Simulation summary

When an F atom (bonded to 2 Al of the surface) of reacted SnF4 (split into F3HOSn (with OH from the slab, on O) and F (on Al)) on α-Al2O3 (0001) (hydroxylated, bridging OH: 15.3 nm⁻²) (adsorbate coverage of 0.73 per nm²) is calculated with HSE06 ΔSCF on r2SCAN+rVV10 geometries (remark: not checked against measurements; other products may be lower), the ΔEB(F 1s) relative to Sn-bonded F in SnF4 gas is -3.57 eV.
We ran HSE06 ΔSCF on r2SCAN+rVV10 geometries on an F atom (bonded to C of the surface) of reacted F2 (split into CH3F (with CH3 from the slab, with no bond to the surface) and F (on Si)) on α-cristobalite SiO2(101) with 4.9 Si-CH3 per nm² (coverage 0.61 per nm²) (remark: not checked against measurements; other products may be lower) and found that its F 1s XPS chemical shift referenced to the F-bonded F atom of gas-phase F2 is -5.33 eV.